| Compound | Space group | Case | Method | Remark | Result |
|---|---|---|---|---|---|
| Sb substituting for Si at the Σ11 (113)[1-10] symmetric tilt grain boundary in fluorite CoSi2 | - | substituting on the most compressed Si site, one solute atom per 0.94 nm² | r2SCAN | not checked against measurements | segregation energy from substitutional solution in the CoSi2 bulk (negative when the solute is bound) 1.05 eV |
| Rh | Fm-3m | free-standing 0.44 nm diameter [110] nanowire, 3 atoms per repeat | PBEsol on rescaled r2SCAN geometries | not checked against measurements; the relaxation wasn't fully converged | E − E_bulk per atom at 0 K 2.352 eV per atom; excess energy per unit nominal surface area at 0 K 3.07 J m-2 |
| isolated slab with 6 metal-atom layers built from bulk ferroelectric Pca21 ZrO2 in the (010) orientation | - | clean slab at -3% equibiaxial strain, polar axis along [001] | r2SCAN+rVV10 | not checked against measurements | ratio of mid-film to bulk polar displacement along the bulk polar direction 76 %; magnitude of the lateral cation–anion polar displacement at the film's mid-thickness 0.281 Å; out-of-plane polar displacement of cations relative to anions at the film centre (magnitude) 0.004 Å |
| gaseous PdS⁺ | - | quartet, cation of: palladium monosulfide | ωB97X-D3(BJ) | - | R_Pd–S 2.131 Å |
| H2 adsorbed at the hydroxylated (111) facet of bixbyite-structured In2O3 bearing 3.4 bridging OH groups per nm² | - | non-dissociative adsorption, θ = 0.56 nm⁻² | r2SCAN+rVV10 | - | min. nonbonded d(H···In), H in adsorbate, In in surface 2.74 Å; maximum change in H–H bond length upon adsorption 0.008 Å |
| gas-phase dissociative ionization e⁻ + 1-C6H12 → CH3CH2CHCH2CHCH2 + H⁺ + 2 e⁻ | - | parent molecule: 1-hexene | B2GP-PLYP-D3(BJ)//ωB97X-D3(BJ) | this method's mean absolute error is over its lab check's limit | 0 K thermochemical threshold energy 17.70 eV |
| the reaction Al(Me-amd)(CH3)* → Al(CH3)* + Me-amd* on Ru(10-11) | - | Me-amd: N,N'-dimethylacetamidinate | r2SCAN+rVV10//rev-vdW-DF2 | this method puts whole depositions too far uphill | reaction energy for separately adsorbed reactants and products -0.37 eV |
| reaction InS(g) → In(g) + S(g) | - | - | r2SCAN-D4//ωB97X-D3(BJ) | not checked against measurements | BDE at 0 K 3.22 eV |
| amorphous SiO2 with 4.1 OH per nm² | - | Al atom (in C2H6Al; bonded to 2 C, and to 2 O of the surface) of reacted AlMe3 (split into C2H6Al (on O) and CH3 (on Si)), coverage 0.69 per nm² | r2SCAN+rVV10 | one small patch, and a learned potential made the glass; the surface is metastable, as it has a lower form; other products may be lower | shortest Al–C bond length 1.96 Å; longest Al–C bond 1.97 Å; d_min(Al_ads–O_surf) 1.75 Å; d_max(Al–O_surf) 2.04 Å; height z (z = 0 at the top heavy atom of the adsorbate-free surface) -0.4 Å |
| isolated neutral H–Cl diatomic system | - | spin-polarized (unrestricted), lowest state found | scalar-relativistic r2SCAN | - | ⟨S**2⟩ at r = 0.05 Å 0.00; ⟨S**2⟩ at r = 0.07 Å 0.00; ⟨S**2⟩ at r = 0.1 Å 0.00; ⟨S**2⟩ at r = 0.125 Å 0.00; ⟨S**2⟩ at r = 0.15 Å 0.00; ⟨S**2⟩ at r = 0.2 Å 0.00 |
| gaseous YCl | - | name: yttrium monochloride | ωB97M-V//ωB97X-D3(BJ) | - | Y-centred 4d character of the orbital holding the additional electron in the structurally relaxed anion 80 %; excess-electron orbital weight outside the occupied free-atom shells (relaxed anion) 20 %; rms radius of the added electron's orbital at the anion equilibrium geometry 1.7 Å |
| (10-10) 180° domain wall in wurtzite ZnO | - | IDB* zigzag inversion domain boundary, +1% biaxial strain perpendicular to the c axis | r2SCAN | not checked against measurements | wall energy 155.9 mJ/m²; domain-wall migration barrier per unit area 201.1 mJ/m²; ΔP across the domain wall 160.7 μC cm⁻² |
| In-Ga-Zn oxide (amorphous, 2:1:2 metal atomic ratio) | - | Zn atom (with a share of the trapped electrons; neighbours O at 2.02, 2.07 and 2.08 Å; nearest metal Zn at 2.51 Å; 1.6 Å from the defect) at an O vacancy (charge 0; the missing O was bonded to 2 In and 2 Zn; nearest metals Zn at 1.6 Å, Zn at 1.7 Å, In at 1.9 Å, In at 2.6 Å and Ga at 3.4 Å) | LAK on r2SCAN geometries | such values missed their lab check; a learned potential made the glass | C_Q (e²qQ/h) of ⁶⁷Zn 19.7 MHz; η_Q 0.24 |
| polar orthorhombic (Pca21) HfO2 with Bi on 12.5% of the cation sites and compensating vacancies on 3.12% of the O sites | - | stress-free, one quasi-random Hf28Bi4O62 cell, single domain, axis 1 the long one and 3 along the polarization as counted from fluorite | r2SCAN | not checked against measurements | C11 268 GPa; C22 338 GPa; C33 337 GPa; C23 120 GPa; C13 82 GPa; C12 117 GPa |
| CCHCHCHCHC(ads) → CCHCHCHCC(ads) + H(ads) on Ir(111) at an O precoverage of 5.8 nm⁻² | - | in-plane cell area 1.03 nm² | harmonic transition-state theory on optB88-vdW//rev-vdW-DF2 | the same calculation in rev-vdW-DF2 missed its lab check on clean surfaces' barriers; the barrier may be too high, as the path starts above the reactants' lowest state | 200 °C forward rate constant, log10(k/s⁻¹) -5.8; 300 °C forward rate constant, log10(k/s⁻¹) -2.5; 400 °C forward rate constant, log10(k/s⁻¹) -0.2; log₁₀(k_−1/s⁻¹), reverse step, per site with θ = 1 for each reacting adsorbate, T = 300 °C 1.2 |
| beta-Ga2O3 | C2/m | N on O's site next to a vacancy of Ga, charge +3, spin 1/2, on the Ga site with 4 O at a mean 1.84 Å and the O site with 3 Ga at a mean 1.91 Å, about Cs symmetry, nucleus: Ga with 5 O at 1.89 to 2.04 Å, 3.22 Å from the atom with the most spin | DD-PBE0 on HSE06 geometries | - | nuclear quadrupole coupling constant (NQCC) of gallium-69 17.0 MHz; Voronoi spin population of the atom 0.003 electrons |
| isolated neutral Cr–I diatomic system | - | lowest-energy electronic solution found, head-on encounter, energy as E_CM | scalar-relativistic Hartree-Fock | not checked against measurements | minimum interatomic separation R_min in a collision at 1 eV 2.047 Å; minimum interatomic separation R_min in a collision at 3 eV 1.938 Å; minimum interatomic separation R_min in a collision at 10 eV 1.718 Å; minimum interatomic separation R_min in a collision at 30 eV 1.452 Å; minimum interatomic separation R_min in a collision at 100 eV 1.148 Å; minimum interatomic separation R_min in a collision at 300 eV 0.878 Å |
| gaseous Ir(allyl)(CO) | - | name: (allyl)(carbonyl)iridium | ωB97M-V without VV10//ωB97X-D3(BJ) | not checked against measurements | static isotropic electronic polarizability α_iso 13.4 Å³ |
| amorphous In-Ga oxide (In:Ga = 1:1) | - | O atom (bonded to 2 In and 1 Ga; 3.20 Å from the defect) at an O vacancy (charge 0; the missing O was bonded to 1 In and 3 Ga; nearest metals In at 1.5 Å, Ga at 1.6 Å, Ga at 2.7 Å, Ga at 2.7 Å and Ga at 3.1 Å) | LAK on r2SCAN geometries | such values missed their lab check; a learned potential made the glass; includes a lasting rearrangement of the glass | C_Q(¹⁷O) 5.74 MHz |
| the gas-phase ligand exchange AlCl3 + Si2H6 → AlHCl2 + SiH3SiH2Cl | - | - | r2SCAN-D4//ωB97X-D3(BJ) | not checked against measurements | enthalpy change of the reaction at 298 K 63.6 kJ mol⁻¹ |
| near-interface V_O, amorphous HfO2 on 1L WS2 | - | 5.2 Å deep in the a-HfO2 layer measured from interface 1, bonded to 4 Hf | HSE06+D3(BJ) | one site in one model; one charge is only metastable; includes a wider rearrangement of the stack; not converged with the cell's size; a lower structure may be missing; this method missed its lab check; includes rebonding | configuration-coordinate difference ΔQ between the +2 and 0 charge states 42.1 amu^½ Å |
| bare (110) face of RuAl | - | Cl atom (bonded to Al and 2 Ru of the surface) of adsorbed atomic Cl, surface coverage 1.00 nm⁻² | r2SCAN ΔSCF on r2SCAN+rVV10 geometries | not checked against measurements | chemical shift of the chlorine 2p3/2 binding energy relative to chlorine bonded to hydrogen in HCl vapour, corrected by adding the work function of the adsorbate-free surface -3.78 eV; Cl 2p3/2 CLS in the initial-state approximation, relative to Cl bonded to H in gas-phase HCl, after addition of the adsorbate-free slab's work function 0.62 eV; electronic relaxation part of the work-function-corrected chlorine 2p3/2 XPS shift vs. Cl attached to H in HCl vapour (Φ of the adsorbate-free surface added) -4.40 eV |
| gas-phase reaction ZrCl3(NEtMe) → ZrCl3 + NEtMe | - | - | a collision-limit estimate on ωB97M-V//PBE0-D3(BJ) | not checked against measurements | upper limit of log10 k∞ (k∞ in s⁻¹) at 200 °C -21.9; upper limit of log10 k∞ (k∞ in s⁻¹) at 300 °C -14.7; upper limit of log10 k∞ (k∞ in s⁻¹) at 400 °C -9.7 |
| beta-Si3N4 | P63/m | interstitial N, net spin 1 μB at charge 0 and 0 μB at charge -1, in a metastable form at charge -1 | HISS + one-dimensional multiphonon theory with HSE06 coupling | other routes probably dominate; such values missed their lab check badly, and real capture can be far faster | hole trapping cross-section at room temperature, direct multiphonon mechanism, trap charge -1 before capture 2.1e-21 cm² |